DFT results

At the r2SCAN on HSE06 geometries level, Ti on Hf's site next to interstitial H in monoclinic HfO2 [P21/c] (charge 0, spin 1/2, about C1 symmetry, nucleus: O with 1 H at 1.80 Å, 2 Hf at 2.05 to 2.11 Å and 1 Ti at 2.09 Å, 2.09 Å from the atom with the most spin) (remark: in a test radical the isotropic part was over 25% off the all-electron value) shows a Fermi contact hyperfine coupling a$_{iso}$ of ¹⁷O of 1.42 MHz and a ¹⁷O dipolar hyperfine coupling T (A∥ = a$_{iso}$ + 2T) of -1.63 MHz.
According to PBEsol on HSE06 geometries, a B–As defect pair (B$_\text{Si}$–As$_\text{Si}$) in low quartz (SiO$_{2}$) (charge +1, spin 1/2, about C1 symmetry, nucleus: O with 2 Si at 1.61 to 1.63 Å, 2.63 Å from the atom with the most spin) (remark: HSE06, which gave the structure, may spread the hole too far) has a Fermi contact hyperfine coupling a$_{iso}$ of ¹⁷O of -7.11 MHz, a ¹⁷O dipolar hyperfine coupling T (A∥ = a$_{iso}$ + 2T) of -9.00 MHz, an oxygen-17 quadrupole coupling constant (QCC) of -5.03 MHz and an atomic spin population (Voronoi partitioning) of 0.055 electrons.
At the r2SCAN on HSE06 geometries level, a N-on-O substitution (N$_\text{O}$) in beta-Ga$_{2}$O$_{3}$ (charge 0, spin 1/2, on the O site with 3 Ga at a mean 1.87 Å, about Cs symmetry, nucleus: O with 3 Ga at 1.85 to 1.96 Å, 2.68 Å from the atom with the most spin) (remark: in a test radical the isotropic part was over 25% off the all-electron value) shows a Fermi contact hyperfine coupling a$_{iso}$ of ¹⁷O of -22.8 MHz and a ¹⁷O dipolar hyperfine coupling T (A∥ = a$_{iso}$ + 2T) of -10.4 MHz.
At the r2SCAN on HSE06 geometries level, a Zn vacancy defect (Vac$_\text{Zn}$) in wurtzite ZnO (charge +1, spin 3/2, about C3v symmetry, nucleus: O with 3 Zn at 2.00 to 2.01 Å, with the most spin, mean of 3 alike) (remark: in a test radical the isotropic part was over 25% off the all-electron value) shows a Fermi contact hyperfine coupling a$_{iso}$ of ¹⁷O of -23.3 MHz and a ¹⁷O dipolar hyperfine coupling T (A∥ = a$_{iso}$ + 2T) of -27.6 MHz.
According to PBEsol on HSE06 geometries, an O–Hf defect pair (O$_\text{i}$–Hf$_\text{In}$) in InGaZnO$_{4}$ [P2/m] (Ga and Zn ordered in rows, charge +2, spin 1/2, on the In site with 6 O at a mean 2.19 Å, about Cs symmetry, nucleus: O with 1 O at 1.32 Å and 2 In at 2.26 to 2.27 Å, part of the defect, 1.32 Å from the atom with the most spin) has a Fermi contact hyperfine coupling a$_{iso}$ of ¹⁷O of -14.5 MHz, a ¹⁷O dipolar hyperfine coupling T (A∥ = a$_{iso}$ + 2T) of -59.1 MHz, an oxygen-17 quadrupole coupling constant (QCC) of 13.9 MHz and an atomic spin population (Voronoi partitioning) of 0.338 electrons.
At the r2SCAN on HSE06 geometries level, a Fe-on-Al substitution (Fe$_\text{Al}$) in alpha-Al$_{2}$O$_{3}$ [R$\bar{3}$c] (charge -2, spin 3/2, about C3 symmetry, nucleus: O with 4 Al at 1.85 to 1.97 Å, 3.23 Å from the atom with the most spin, mean of 3 alike) (remark: in a test radical the isotropic part was over 25% off the all-electron value) shows a Fermi contact hyperfine coupling a$_{iso}$ of ¹⁷O of -0.36 MHz and a ¹⁷O dipolar hyperfine coupling T (A∥ = a$_{iso}$ + 2T) of -0.40 MHz.
At the r2SCAN on HSE06 geometries level, an Al-on-Zr substitution (Al$_\text{Zr}$) in monoclinic ZrO$_{2}$ (charge +1, spin 1, about C1 symmetry, nucleus: O with 3 Zr at 2.05 to 2.17 Å, 4.71 Å from the atom with the most spin) (remark: a lower, rearranged state exists; in a test radical the isotropic part was over 25% off the all-electron value) shows a Fermi contact hyperfine coupling a$_{iso}$ of ¹⁷O of -6.74 MHz and a ¹⁷O dipolar hyperfine coupling T (A∥ = a$_{iso}$ + 2T) of -6.74 MHz.
According to r2SCAN on HSE06 geometries, interstitial H next to interstitial H in HfZrO4 [Pc] (polar orthorhombic phase, Hf and Zr in alternate (001) planes, charge -1, spin 1/2, about C1 symmetry, nucleus: O with 1 H at 2.13 Å, 2 Hf at 2.13 to 2.20 Å and 2 Zr at 2.13 to 2.33 Å, 4.6 Å from the atom with the most spin) (remark: this charge is never the stable one; in a test radical the isotropic part was over 25% off the all-electron value) has a Fermi contact hyperfine coupling a$_{iso}$ of ¹⁷O of -18.6 MHz and a ¹⁷O dipolar hyperfine coupling T (A∥ = a$_{iso}$ + 2T) of -5.65 MHz.